compound & space group & case & method & strain energy E_s [meV/atom] & half-trace of the in-plane stress tensor (compression negative) [GPa] \\
\hline
Cs2PbCl6 & Fm-3m & +2.4% biaxial strain in the (001) plane & PBEsol & 1.672 & 0.337 \\
rocksalt TiN & Fm-3m & +0.5% (110) biaxial strain & GFN1-xTB (tight binding) & 0.736 & 1.940 \\